clean Ru(0001), C atom (in C5O5W; bonded to O and W; one of 3 alike) of reacted W(CO)6 (split into C5O5W (on Ru) and CO (on Ru)), areal coverage of 0.99 per square nanometer by r²SCAN ΔSCF on r²SCAN+rVV10 geometries (remark: its lab check passed, but had no case like this; other products may be lower) -> C 1s binding energy (referenced to the Fermi level, calibrated to one measured line) 285.68 eV
Pt6 cluster on Al(111) by r²SCAN+rVV10 (remark: this method missed its lab check; reactions weren't searched for, so a lower one may exist) -> energy difference E(surface bonds broken) − E(lowest intact form) -4.79 eV